Calculated properties

We ran r2SCAN+rVV10 on iPrOH adsorbed on hydroxylated monoclinic HfO2(-111), with 2.3 terminal OH, 2.3 bridging OH and 2.3 H2O per nm² (molecularly adsorbed at 0.76 per nm²) and found that its net Bader charge on the adsorbate is 0.03 e and its vacuum level shift on adsorption is -0.50 eV.